| compound | space group | method | magnetization M [μB per atom] |
|---|---|---|---|
| Bi2WO6 (bismuth tungstate) | C2/m, #12 | r2SCAN+rVV10 | 0.0 |
| Sn2Cu4Ca | I4/mcm, #140 | r2SCAN | 0.0 |
| Mg3Si4O12 | Cc, #9 | r2SCAN | 0.0 |
| Pt31PdS32 | Immm, #71 | r2SCAN | 0.0 |
| wurtzite gallium phosphide | P63mc, #186 | HSE06 | 0.0 |
| Mo6TiFe2Rb2O24 | P-1, #2 | r2SCAN+U | 0.0 |
| ZrSc4O | C2/c, #15 | r2SCAN+rVV10 | 0.0 |
| ordered TiGe0.5Si1.5 | Pmmn, #59 | PBEsol | 0.0 |